DFT results

1. an O vacancy near the interface of amorphous La2O3 on amorphous SiO2, 0.3 Å into the amorphous SiO2 from interface 1, total charge +2, reaction: H in the O vacancy + H on a nearby anion → the vacancy + H2: HSE06 hybrid DFT (remark: one path at one site in one model; the end was held apart, and is no minimum; the H2 is bound to the site; a doubtful saddle; no saddle lies above both ends; not checked against measurements) reverse barrier 0.00 eV
2. clean, 2×1-reconstructed (001) face of silicon, band of the Ge-H stretch of GeH2 bonded to Ge (one mode per cell) at the reacting site after the step Ge2H6(g) → Ge2H5* + H* (at the two atoms of one dimer (bare Ge and bare Ge)), 2.4 nm² per periodic cell: DFT (PBEsol) (remark: the product may have lower forms) harmonic normal-mode frequency 1942 1/cm
3. 4H-SiC(0001) with an overlayer of Al2O3, Al atom (bonded to 2 O at 1.78 to 1.84 Å, 1 C at 2.00 Å and 1 Al at 2.49 Å; 2.0 Å from the defect's centre; 1.1 Å into the amorphous Al2O3 from the interface at the C face (000-1) of 4H-SiC) at an O vacancy (charge -2; 1.8 Å into the amorphous Al2O3 from the interface at the C face (000-1) of 4H-SiC) in a stack: r²SCAN ΔSCF on HSE06 geometries (remark: atoms' shifts narrowly missed their lab check; one small model of the interface; the frozen core made Al's shifts 12% off in test molecules) Al 2p core-level shift relative to the same atom in the defect-free structure -2.49 eV
4. HfSiO4 [I41/amd], vanadium (V, which isn't a vacancy) on Hf's site, charge -1, spin 1, about Cs symmetry, nucleus: O with 1 Si at 1.62 Å, 1 V at 2.10 Å and 1 Hf at 2.22 Å, 2.1 Å from the atom with the most spin, mean of 2 alike: PBEsol on HSE06 geometries (remark: the sign means little, as η is near 1) ¹⁷O quadrupolar coupling constant CQ 3.26 MHz
5. cubic In2O3, Os replacing In (Os_In), charge +1, spin 1, on the In site with 6 O at a mean 2.18 Å, about Ci symmetry: HSE06 hybrid DFT spin population summed over all In atoms 0.06 electrons, spin population summed over all O atoms 0.40 electrons, spin population summed over all Os atoms 1.55 electrons
6. Si-O bond breaking by H3PO4(aq) in SiO2 modeled as a SiF3-OSiH3 cluster, 1 further explicit water, etchant at 1 mol/L, associative path: PBE0-D3(BJ)/SMD//B3LYP-D4 (remark: this method missed its lab check) G_rel of the reactant complex (RC) at 25 °C, with the infinitely separated reactants set to zero 26.1 kJ mol⁻¹, ΔG for forming the first intermediate, an adduct, from the separate reactants at 25 °C 16.5 kJ mol⁻¹, G_rel(TS2) at 25 °C (Si–O bond making, isolated reactants = 0) 48.3 kJ mol⁻¹, ΔG(IM2) relative to isolated reactants (adduct, T = 25 °C) 40.5 kJ mol⁻¹, G(INT3, adduct) − G(separated reactants) at 25 °C 43.1 kJ mol⁻¹, Gibbs free energy of the fourth transition state (H transfer) relative to the separated reactants at 25 °C 49.5 kJ mol⁻¹
7. Zn_Al point defect close to the interface of amorphous Al2O3 on amorphous InGaZnO4, 5.0 Å into the amorphous Al2O3 from interface 1, at a site bonded to 5 O, Fermi level at the VBM of amorphous InGaZnO4, against hcp Zn and fcc Al: HSE06 hybrid DFT (remark: one site in one model; a hybrid's energy for a metal is a doubtful reference; not checked against measurements) E_f (q = +1) 5.55 eV, E_f (q = 0) 6.05 eV
8. a-Al2O3 (7.2 OH/nm²), O atom (bonded to C and Hf; O-C 1.40 Å, O-Hf 1.93 Å) of intact adsorbed Hf(OiPr)4, θ = 0.45 nm⁻²: PBEsol ΔSCF on r²SCAN+rVV10 geometries (remark: not checked against measurements; one small patch, and a learned potential made the glass; the surface is metastable, as it has a lower form) core-level O 1s binding-energy shift (relative to O bonded to C and Hf in gaseous Hf(OiPr)4) -0.50 eV
9. hexagonal La2O3, H-Ge pair (H_i–Ge_La), charge +2, atom: Ge with 4 O at 1.77 to 1.80 Å, part of the defect: r²SCAN ΔSCF (remark: such values missed their lab check) Ge 2p core-level binding energy shift relative to substitutional Ge on the La site in charge state +1 0.10 eV, initial-state Ge 2p binding-energy shift with respect to the Ge_La defect with charge +1 0.10 eV, Ge 2p XPS shift due to final-state effects (referenced to germanium substituting for lanthanum in the +1 charge state) 0.00 eV
10. vapor-phase conversion of SiHCl3 and SnCl4 into SiCl4 and SnHCl3 by exchange of ligands: transition-state theory with Eckart tunneling on PW6B95-D3(BJ)//ωB97X-D3(BJ) (remark: not checked against measurements) log10 k_HPL at 100 °C (k in cm³/molecule/s) -34.5, log10 k_HPL at 200 °C (k in cm³/molecule/s) -30.4, log10 k_HPL at 300 °C (k in cm³/molecule/s) -27.7, log10 k_HPL at 400 °C (k in cm³/molecule/s) -25.8
11. reaction Ta(NH2)(Cp)* → TaCp(NH)* + H* on N-terminated ε-TaN(10-11): rev-vdW-DF2 (remark: this method puts whole depositions too far uphill) reaction energy at infinite separation of the adsorbed species -1.08 eV
12. H at an O vacancy near the interface of HfO2/SiO2 on Si(001) (structural model 2), 0.8 Å into the amorphous SiO2 from interface 1, the upper (001) face of silicon against SiO2: r2SCAN meta-GGA (remark: one site in one model; the passivant doesn't stay bonded at the defect; its depth differs with its charge; the same calculation in HSE06 missed its lab check) +1/-1 CTL with respect to the VBM of Si 0.34 eV
13. clean Mo(110) surface, N atom (bonded to C and Mo, and to Mo of the surface; one of 2 alike) of intact adsorbed Mo(NtBu)2(NMe2)2, θ = 0.65 nm⁻²: r²SCAN on r²SCAN+rVV10 geometries (remark: at best metastable, as a reacted form is lower) N Bader charge (ground state) -1.21 e, final-state Bader charge of N, including the core-hole charge -1.18 e, increase in the adsorbate's Bader electron population with the core hole (an overestimate of the charge transfer) 0.88
14. B3 AlAs, O replacing As (O_As), spin state with total moment 0 μB for defect charge +1 and 1 μB for defect charge 0: r2SCAN meta-GGA (remark: such barriers missed their lab check, and real ones can be far lower) ΔEb for hole capture, q = 0 (classical, from potential energy curves along the configuration coordinate) 0.29 eV, Marcus barrier for hole capture in charge state 0 0.29 eV
15. Pd2Si [P-62m], vacancy-mediated W diffusion, Pd-site substitutional–vacancy pair, vacancy also on the Pd site: optB86b-vdW on r²SCAN geometries (remark: not checked against measurements; activation energies built on it missed their lab check) activation energy for migration in the [001] direction 1.56 eV, upper bound on the 3D migration barrier 2.06 eV, highest saddle-point energy for solute jumps, relative to the most stable solute–vacancy pair 1.56 eV
16. the aqueous cleavage of the Si-O bond of SiF3-OSiH3 (a cluster model of SiO2) by OH⁻, 4 further explicit waters, etchant at 1 mol/L, associative path: PBE0-D3(BJ)/SMD//B3LYP-D4 (remark: this method missed its lab check; the change with temperature is unreliable) log10 of the Eyring rate constant per bond (s⁻¹) at 80 °C and 1 M etchant 3.1